First-principles data

When a sheet of GaS (P-6m2) (2 layers) is calculated with r2SCAN+rVV10, the calculated E$_{g}$^dir is 2.693 eV. In the lab, bulk GaS (P63/mmc) shows a smallest direct gap of 2.8 eV (298 K, approximate one-photon absorption edge). We ran HSE06 hybrid DFT on KH (Fm-3m) and found that its calculated E$_{g}$^dir is 4.525 eV.